Calculated properties

1. amorphous Ga-Zn oxide (Ga:Zn = 1:1), Ga atom (bonded to 4 O at 1.83 to 1.87 Å), defect-free, quenched sample 8: HSE06 on r2SCAN geometries (remark: such values missed their lab check; a learned potential made the glass) ⁷¹Ga quadrupolar coupling constant C_Q 20.2 MHz
2. low-density amorphous structure of InGaZnO4 at 5.24 grams per cubic centimetre, Ga atom (bonded to 4 O; 3.40 Å from the defect) at an O vacancy with one H 2.5 Å away (charge -1; as H on metal; the missing O was bonded to 2 In and 2 Zn; the metals nearest to the vacant site are In at 1.7 Å, Zn at 1.8 Å, In at 2.1 Å, Zn at 2.3 Å and Ga at 3.4 Å): r2SCAN (remark: such values missed their lab check; a learned potential made the glass; it may ionize in a larger cell; metals trap two of the electrons, and in HSE06 such forms are almost never as stable as charge +1) ⁷¹Ga quadrupolar coupling constant C_Q 24.1 MHz, asymmetry parameter of the nuclear quadrupole interaction 0.19
3. amorphous In-Ga oxide (In:Ga = 1:2), Ga atom (bonded to 4 O; 2.77 Å from the defect) at an O vacancy with one H 2.3 Å away (charge -1; as H on metal; the missing O was bonded to 1 In and 3 Ga; the metals nearest to the vacant site are Ga at 1.6 Å, Ga at 1.7 Å, Ga at 2.3 Å, In at 2.7 Å and Ga at 3.3 Å): LAK on r2SCAN geometries (remark: such values missed their lab check; a learned potential made the glass; metals trap two of the electrons, and in HSE06 such forms are almost never as stable as charge +1) ⁷¹Ga quadrupolar coupling constant C_Q -16.5 MHz
4. amorphous In-Ga-Zn oxide (In:Ga:Zn = 4:2:3), Ga atom (bonded to 4 O; 3.69 Å from the defect) at an O vacancy (charge 0; the missing O was bonded to 2 In and 2 Zn; nearest metals Zn at 1.8 Å, In at 1.9 Å, Zn at 2.1 Å, In at 2.4 Å and Ga at 3.4 Å): r2SCAN (remark: such values missed their lab check; a learned potential made the glass) ⁷¹Ga quadrupolar coupling constant C_Q -9.2 MHz, asymmetry parameter of the nuclear quadrupole interaction 0.49